DFT results

According to DFT (PBEsol), AsSO3F [#11] has a mean As-site bond distance (CN = 7) of 2.397 angstrom.